compound & case & functional & remark & ¹⁷O quadrupolar coupling constant C_Q [MHz] & asymmetry parameter of the nuclear quadrupole interaction \\
\hline
amorphous InGaZnO4 of low density (4.75 g/cm³) & O atom (bonded to 2 In, 1 Ga and 1 Zn; 3.34 Å from the defect) at an O vacancy (charge +2; the missing O was bonded to 1 In and 2 Ga; nearest metals In at 2.5 Å, Ga at 2.6 Å, Ga at 2.8 Å, Zn at 3.3 Å and Zn at 3.3 Å) & r2SCAN & such values missed their lab check; a learned potential made the glass; the sign means little, as η is near 1 & 3.59 & 0.93 \\